With r2SCAN, we obtain for interstitial Li in alpha-quartz SiO2 (P3221) (charge +1, C2 symmetry, local vibrational mode: the only one, mostly of atoms other than the defect's Li, in a phonon gap) (remark: its lab check passed, but had no case like this) a vibrational frequency in the harmonic approximation of 987 cm^-1.